## LaNiSb [P63/mmc], Si substituting for Sb, 1 in 8
HSE06 results
substitution energy: 0.91 eV

## Cd8SSeTe6 [Cm], neutral Cd vacancy (site 2 of 8), 32-atom cell, from the pure elements
LDA results
remark: doubtful: it includes the strain energy of another functional's geometry
ΔEf: 2.85 eV

## NiF3 (nickel fluoride), thin (11-20)-oriented layer, film thickness ~10 Å
PBEsol results
maximum spin magnetic moment on a single atom: 0.801 Bohr magnetons

## CdZnGe2As4 [I-4]
r2SCAN results
atomic volume: 23.8 Å^3/atom

## hexagonal MgRuAs (magnesium ruthenium arsenide) [P-62m]
v2-sregTM results
near-Fermi-level density of states (DOS, window half-width ≈ 0.4 eV): 0.461 states/eV per atom

## tetragonal Y4Rh intermetallic [I-42d], Co-for-Rh substitution (Co_Rh), 1 out of 6
r2SCAN results
remark: doubtful
near-Fermi-level density of states (DOS, window half-width ≈ 0.4 eV): 0.946 states/eV per atom
spin polarisation in the vicinity of the Fermi level: 8.09 %
net spin magnetic moment per cell: 5.586 Bohr magnetons
maximum spin magnetic moment on a single atom: 0.080 Bohr magnetons

## Sc4Ru3Si (scandium ruthenium silicide), thin (110)-oriented layer, about 9 Å thick, orientation given in the ordered crystal's axes, with iridium in place of the outermost ruthenium
HSE03 results
electron work function: 4.17 eV

## hexagonal MgCu6Zn6 intermetallic [P6/mmm], neutral Mg on the Zn site (Mg_Zn) (15-fold site), cell size N_atoms = 39
LDA results
near-Fermi-level density of states (DOS, window half-width ≈ 0.4 eV): 0.281 states/eV per atom

## Sc3S2 [R-3m], neutral S vacancy, 35-atom cell
r2SCAN results
mean outward displacement of first-shell atoms from the defect site: -0.030 Å
maximum host-atom displacement: 0.081 Å

## rhombohedral Sc2Ga2AlN5 (scandium gallium aluminum nitride) [R3m]
HSE06 results
calculated width of the largest electronic gap close to EF: 2.542 eV
calculated E_LUMO − E_HOMO: 2.542 eV

## orthorhombic Ti3C2N (010) surface [Immm], t_film = 8.5 Å
LDA results
electron work function: 4.13 eV

## La2ZnPtO6 [P21/c]
vdW-DF results
direction-averaged hole mass mh (harmonic mean): 1.936 mₑ

## tetragonal Ti5GaSi2 (titanium gallium silicide) [I4/mcm], neutral Ga monovacancy (V_Ga), cell size N_atoms = 32
PBEsol results
near-Fermi-level density of states (DOS, window half-width ≈ 0.4 eV): 1.143 states/eV per atom

## monoclinic LiH2N [C2/c], ultrathin sheet, 2 ML
optB88-vdW results
conduction-band effective mass: 0.58 mₑ

## orthorhombic In3Ga5P7As [Pmm2], neutral In on the P site (In_P) (site 1 of 7), cell size N_atoms = 32
B3PW91 results
calculated width of the largest electronic gap close to EF: 0.375 eV
calculated E_LUMO − E_HOMO: 0.000 eV
maximum spin magnetic moment on a single atom: 0.000 Bohr magnetons

## hexagonal Mg3La3PdIn2 intermetallic [P-62m], (10-10) face, t_film = 6.6 Å
r2SCAN results
average nearest-neighbor distance: 2.956 Å
height difference between the highest and lowest nuclei in the film: 5.031 Å
closest atom–atom distance: 2.856 Å

## trigonal NiCo2Pd intermetallic [P3m1]
r2SCAN results
near-Fermi-level density of states (DOS, window half-width ≈ 0.4 eV): 0.844 states/eV per atom
spin polarisation in the vicinity of the Fermi level: -68.53 %
maximum spin magnetic moment on a single atom: 1.932 Bohr magnetons

## rhombohedral Cu2TeCl6 [R-3], ultrathin sheet, 1-layer
r2SCAN+D3(BJ) results
calculated minimum direct energy gap: 1.733 eV

## tetragonal LuPb2 intermetallic [I4/mmm]
r2SCAN results
near-Fermi-level density of states (DOS, window half-width ≈ 0.2 eV): 0.817 states/eV per atom
mean Fermi velocity ⟨vF⟩: 6.895 10⁵ m/s

## tetragonal Ca2Ir2In intermetallic [P4/mbm], (100) face, t_film = 6.9 Å
LDA results
near-Fermi-level density of states (DOS, window half-width ≈ 0.2 eV): 0.704 states/eV per atom

## hexagonal LaFI2 [P63/mmc]
BLYP+D3(BJ) results
remark: without LO-TO splitting
highest Γ-point phonon frequency: 268 cm-1

## luzonite Cu3AsS4, Mn-for-As substitution (Mn_As), 1 out of 5
r2SCAN+rVV10 results
near-Fermi-level density of states (DOS, window half-width ≈ 0.4 eV): 0.331 states/eV per atom
spin polarisation in the vicinity of the Fermi level: 20.03 %
net spin magnetic moment per cell: 2.314 Bohr magnetons
maximum spin magnetic moment on a single atom: 3.489 Bohr magnetons

## tetragonal Nb8Ni intermetallic [I4/mmm], (100) face, t_film = 19.1 Å
r2SCAN results
surface energy γ: 2.63 J m-2

## cubic SrFeO3, neutral Fe monovacancy (V_Fe), cell size N_atoms = 35
PBEsol+DMFT results
largest local d moment surviving at long times in the paramagnet: 3.156 Bohr magnetons
largest equal-time local magnetic moment of any d shell: 3.391 Bohr magnetons